Simulation summary

formula, space group, method, D_calc [g/cm^3], E_compound − E_competing phases [meV atom⁻¹], energy of cohesion [eV per atom], expt.
Li2ZnGeSe4, Pc, r²SCAN+rVV10, 4.21, -19, 3.37, "density 4.193 g/cm³ (monoclinic, calculated from X-ray cell)"
CsLiBrCl, P4/nmm, r²SCAN+rVV10, 3.57, 27, 3.36, -